Simulation summary

Calculations on Ga on Al's site next to Zr on Al's site in wurtzite AlN [P63mc] (charge +1) with r2SCAN (remark: such values missed their lab check) yield an initial-state N 1s core-level binding energy shift relative to the pristine crystal for an atom 1.2 Å from the defect center of 1.03 eV, an initial-state N 1s core-level binding energy shift relative to the pristine crystal for an atom 2.1 Å from the defect center of 0.74 eV, an initial-state N 1s core-level binding-energy shift relative to the perfect crystal, averaged over 2 atoms 2.5 Å from the defect center of 0.68 eV, an initial-state N 1s core-level binding-energy shift relative to the perfect crystal, averaged over 2 atoms 3.2 Å from the defect center of 0.73 eV, an initial-state N 1s core-level binding energy shift relative to the pristine crystal for an atom 3.4 Å from the defect center of 0.60 eV and an initial-state N 1s core-level binding energy shift relative to the pristine crystal for an atom 4.3 Å from the defect center of 0.91 eV.